tetragonal Mg₄YLa₃ in No. 123
functional: DFT-r2SCAN
volume: 30 Å³ per atom

cubic U₃KRb₄O₁₂ in No. 229
functional: DFT-r2SCAN
magnetisation: 0.034 T
spin polarisation at Fermi level: -95 %

orthorhombic ordered ScPt₂Ga₀.₅Al₀.₅ in No. 38
functional: DFT-r2SCAN
volume: 16 Å³ per atom

LiZnP in F-43m
functional: r2SCAN+SOC
valence split off energy: 0.040 eV
valence spin splitting: 0.00 meV
conduction spin splitting: 0.00 meV